Calculations on AgSnSb in No. 156 with vdW-DF2 yield a calculated band gap of 0.00 eV. Calculations on HfNbInC in No. 164 with MACE-MPA-0 (machine-learned potential) (remark: without LO-TO splitting) yield a highest zone-center phonon of 521 cm⁻¹. Calculations on In$_{2}$BiAs in No. 115 with PBEsol+D3 yield a formation energy of -0.03 eV per atom. With DFT (r2SCAN), we obtain for Cs$_{3}$Rb$_{2}$CuBiSb in No. 160 (at 2 GPa) an electron effective mass of 0.50 electron masses. With DFT (PBEsol), we obtain for Sr2Pd3CuBi4 in P-4m2 (-2.4% uniaxial strain along [100]) (remark: doubtful) an energy relative to the unstrained cell of 0.867 meV/atom. Calculations on Al8Te3Se in Amm2 with mBEEF (remark: doubtful: it includes the strain energy of another functional's geometry) yield a formation energy of 0.03 eV per atom. Calculations on LaCoNb$_{2}$O$_{7}$Br in No. 123 (+1.5% biaxial strain in the (001) plane, other dimensions held) with DFT (PBEsol) yield a density of states within about 0.4 eV of the Fermi level of 0.348 states/eV per atom, a spin polarisation near the Fermi level of -74.28 %, a largest spin moment on one atom of 2.442 μB, an energy relative to the unstrained cell of 5.595 meV/atom and a mean in-plane stress, positive in tension of 4.303 GPa. With DFT (r2SCAN), we obtain for Pd4Al3Ga3 in P2/c (remark: doubtful) a density of states within about 0.4 eV of the Fermi level of 0.248 states/eV per atom.